Simulation summary

[LDA] HfTi3Bi2P2 in P3m1: D(E) averaged from about 0.2 eV below to about 0.2 eV above E_F = 0.367 states/eV per atom, Voigt–Reuss–Hill shear modulus = 71.68 GPa, aggregate Young's modulus Y (VRH) = 180.2 GPa, C11 = 190.2 GPa, C12 = 81.86 GPa, C13 = 93.64 GPa
[PBEsol] CdCuAs in I41md, No. 109: density = 7.535 g/cc, mean nearest-neighbour distance = 2.532 Å, a = 3.876 Å, unit-cell parameter c = 14.72 Å, average distance from the Cd site to its 12 nearest neighbors = 3.044 Å
[PBEsol] La2FeAlS6 in Fm-3m, No. 225 (remark: doubtful): net magnetization = 0.20 Bohr magnetons per atom
[CHGNet 0.3.0 (machine-learned potential)] Tl2MnF6 in P-3m1, No. 164 (remark: without LO-TO splitting): highest optical phonon frequency at Γ = 608 cm-1